Calculated properties

alpha-gallium nitride, P–Fe defect pair (P_N–Fe_Ga), charge -1, spin 2, about Cs symmetry, nucleus: Ga with 3 N at 1.95 Å and 1 P at 2.20 Å, 3.75 Å from the atom with the most spin by HSE (remark: the isotropic part lacks core polarization) → ⁶⁹Ga isotropic hyperfine coupling -7.59 MHz, ⁶⁹Ga anisotropic hyperfine parameter b (A∥ = a + 2b) 0.23 MHz
beta-gallium oxide, Mg–C defect pair (Mg_Ga–C_O), charge 0, spin 1/2, on the O site with 3 Ga at a mean 1.91 Å and the Ga site with 6 O at a mean 2.00 Å, about C1 symmetry, nucleus: Ga with 5 O at 1.97 to 2.08 Å and 1 C at 2.02 Å, 2.02 Å from the atom with the most spin by HSE (remark: the isotropic part lacks core polarization) → ⁶⁹Ga isotropic hyperfine coupling -42.7 MHz, ⁶⁹Ga anisotropic hyperfine parameter b (A∥ = a + 2b) 6.99 MHz
zincblende gallium arsenide, Ga–C defect pair (Ga_As–C_As), charge 0, spin 1/2, about Cs symmetry, nucleus: Ga with 1 Ga at 2.38 Å and 3 As at 2.45 to 2.47 Å, 2.38 Å from the atom with the most spin by PBEsol on HSE06 geometries (remark: probably depends on the cell's size; rough, as it's sensitive to the k-mesh; the isotropic part lacks core polarization) → ⁶⁹Ga isotropic hyperfine coupling -41.9 MHz, ⁶⁹Ga anisotropic hyperfine parameter b (A∥ = a + 2b) -0.68 MHz
zincblende gallium phosphide [F-43m], Ga on the P site (Ga_P), charge +1, spin 3/2, about Td symmetry, nucleus: Ga with 4 P at 2.35 to 2.37 Å, 5.97 Å from the atom with the most spin, mean of 12 alike by PBEsol on HSE06 geometries (remark: the ground state is unsure; the isotropic part lacks core polarization) → ⁶⁹Ga isotropic hyperfine coupling 13.0 MHz, ⁶⁹Ga anisotropic hyperfine parameter b (A∥ = a + 2b) 1.98 MHz